rev-vdW-DF2//r2SCAN+rVV10 predicts that RuCp2 adsorbed on amorphous Si3N4 with 4.3 NH2 and 4.3 NH per nm² (adsorbed without dissociation, 0.86/nm²) (remark: not checked against measurements; one small patch, and a learned potential made the glass; the surface is metastable, as it has a lower form) has an E_ads (negative for stable adsorption) of -0.67 eV.
RPBE//rev-vdW-DF2 predicts that Al(hfac)(CH3)2 adsorbed on Cu(111) (hfac: hexafluoroacetylacetonate) (remark: the same calculation in rev-vdW-DF2 missed its lab check) has an adsorption energy (negative values indicate binding) of 0.41 eV and a ΔEf (vs. Al(s), CH4(g), H2O(g), HF(g), H2(g)) of 11.46 eV.
vdW-DF2 predicts that N2 adsorbed on Ru(0001) precovered with 1 ML H in fcc hollows (adsorbed without dissociation, 0.99/nm²) (remark: not checked against measurements) has an E_ads (negative for stable adsorption) of -0.10 eV.
rev-vdW-DF2 gives H2O2 adsorbed on the clean Co(0001) surface (adsorbed without dissociation, 1.19/nm²) (remark: the same calculation in r2SCAN+rVV10 missed its lab check; at best metastable, as a reacted form is lower in r2SCAN+rVV10) an E_ads (negative for stable adsorption) of -0.56 eV.
rev-vdW-DF2//r2SCAN+rVV10 predicts that aniline adsorbed on bare Si(100), with buckled dimers (p(2×2)) (adsorbed without dissociation, 0.85/nm²) (remark: the same calculation in r2SCAN+rVV10 missed its lab check) has an E_ads (negative for stable adsorption) of -1.86 eV.
rev-vdW-DF2//r2SCAN+rVV10 predicts that Ge2H6 adsorbed on hydroxylated α-Al2O3(0001) with 15.3 × 10¹⁴ bridging OH per cm² (adsorbed without dissociation, 0.73/nm²) (remark: not checked against measurements) has an E_ads (negative for stable adsorption) of -0.36 eV.
rev-vdW-DF2//r2SCAN+rVV10 gives acetone adsorbed on α-cristobalite SiO2(101) with 4.9 single silanols per nm² (adsorbed without dissociation, 0.61/nm²) (remark: the same calculation in r2SCAN+rVV10 missed its lab check) an E_ads (negative for stable adsorption) of -0.77 eV.
RPA+rSE@PBEsol//r2SCAN+rVV10 gives RuCp2 adsorbed on amorphous HfO2 with 6.7 OH per nm² (adsorbed without dissociation, 0.84/nm²) (remark: not checked against measurements; one small patch, and a learned potential made the glass) an E_ads (negative for stable adsorption) of -1.01 eV.
HSE06-D3//r2SCAN+rVV10 predicts that acetic acid adsorbed on hydroxylated rutile SnO2(110), with 4.7 terminal OH and 4.7 bridging OH per nm² (adsorbed without dissociation, 0.78/nm²) (remark: not checked against measurements; depends on the slab's thickness) has an E_ads (negative for stable adsorption) of -0.83 eV.
rev-vdW-DF2 gives HCN on the Si-terminated (111) surface of NiSi2 (remark: this method missed its lab check) an adsorption energy (negative values indicate binding) of -0.84 eV and a ΔE_form with CH4, NH3 and H2 gases as the energy reference of 2.38 eV.
RPBE//rev-vdW-DF2 predicts that H2 adsorbed on CoSi(100) exposing both Co and Si atoms (remark: the same calculation in rev-vdW-DF2 missed its lab check) has an adsorption energy (negative values indicate binding) of -0.44 eV.
optB88-vdW//rev-vdW-DF2 predicts that cyclo[CH2CH2CH2CH2CHCH] adsorbed on RuSi(110) (CsCl structure) with mixed Ru/Si termination (remark: the same calculation in rev-vdW-DF2 missed its lab check) has an adsorption energy (negative values indicate binding) of -0.92 eV and a formation energy relative to CH4(g) and H2(g) of 4.29 eV.